[RPBE] C_Si substitutional defect at the (110) twin boundary in MnP-type NiSi, Γ = 1/0.68 atoms/nm² (remark: not checked against measurements; the solute relaxes over 1 Å off that site): lowest segregation energy, referenced to a substitutional site in bulk NiSi (negative values favour segregation) = -0.51 eV